Simulation summary

With r²SCAN, we obtain for MgAg₂Sb (space group I4/mmm, #139) a mean Bader charge (Mg) of 1.59 e, a mean Bader charge (Ag) of -0.36 e and a mean Bader charge (Sb) of -0.86 e.